First-principles data

* tetragonal FeAlGe [P4_2/mmc, No. 131], Cu_Fe, site fraction 1/8: DFT (r2SCAN) lattice parameter a 4.066 Å, unit-cell edge length c 5.312 Å, average distance from the dopant site to its 10 nearest neighbors 2.511 Å, ΔV/V (per-atom volumes) 1.524 %
* Hf5Ge3 [P63/mcm], V substituting for Ge, 1 in 12: hybrid DFT (HSE06) (remark: doubtful) substitution energy E_sub 2.57 eV
* Pb2ZrTiO6 [R3m], Sb substituting for Pb (site 2 of 2), 1 in 8: r2SCAN+rVV10 substitution energy E_sub 2.16 eV
* monoclinic Cd3SeTe2(010) surface [Cc, No. 9], 6.7 Å thin film: HISS computed smallest valence-to-conduction band gap at the same k-point 2.478 eV
* rhombohedral Li4ZnN2(11-20) surface [R-3m, No. 166], 3.6 Å thin film: mBEEF electron affinity 2.16 eV
* CaLa2Ag6 [P6/mmm], (10-10) surface, 7.1 Å film: hybrid DFT (HSE06) electron work function 3.44 eV
* Ba2UCuO6 [I4/m], (100) surface, 11.4 Å film: DFT (r2SCAN) max. atomic spin moment ms 0.642 μ_B
* monoclinic Pd2Ag5 [C2/m, No. 12], neutral V_Ag (site 3 of 3), 28 atoms/cell: hybrid DFT (HSE06) density of electronic states g(E) within roughly 0.4 eV on either side of the Fermi level 0.214 states/eV per atom
* orthorhombic Hf2TiGeO8 [Pmmm, No. 47], In_Ti, site fraction 1/4: MS-B86bl (remark: doubtful: it includes the strain energy of another functional's geometry) substitution energy E_sub 6.62 eV
* orthorhombic Ca2ZnO3(100) surface [Immm, No. 71], 9.7 Å thin film: hybrid DFT (HSE06) computed VBM–CBM gap 3.00 eV
* trigonal Y9Al3N2 [P-3m1, No. 164], neutral V_Y (13-fold site), 28-atom supercell, referenced to the pure elements: DFT (r2SCAN) ΔEf 1.67 eV
* trigonal GaAl2N2As [P3m1, No. 156], Zn_Al (site 3 of 4), site fraction 1/16: rMS-RPBEl (remark: doubtful: it includes the strain energy of another functional's geometry) substitution energy E_sub 1.00 eV
* rhombohedral SrCa2Ni9 [R-3m, No. 166]: SOGGA11 (remark: doubtful: it includes the strain energy of another functional's geometry) ΔE_mix vs. R-3m CaNi3 and R-3m SrNi3 -3.811 meV/atom
* trigonal Ir5Co9 [P3m1, No. 156], Ni_Ir (site 5 of 5), 20% Ni substitution: DFT (r2SCAN) density of electronic states g(E) within roughly 0.4 eV on either side of the Fermi level 0.874 states/eV per atom, spin polarization near the Fermi level -38.28 %, total magnetization of the cell 19.99 μ_B, max. atomic spin moment ms 2.035 μ_B
* tetragonal YB4 [P4/mbm, No. 127]: HISS density of electronic states g(E) within roughly 0.4 eV on either side of the Fermi level 0.092 states/eV per atom
* monoclinic V2CoNi3 [C2, No. 5]: MACE-MPA-0 (machine-learned potential) compression modulus 209 GPa